Simulation summary

[rev-vdW-DF2//r2SCAN+rVV10] Mo(C6H6)2 on low-cristobalite SiO2(101) with OSiMe3 and OH densities of 2.4 and 2.4 per nm², respectively, molecularly adsorbed at 0.61 per nm² (remark: not checked against measurements; one of several forms of this termination): adsorption energy (negative if bound) = -0.47 eV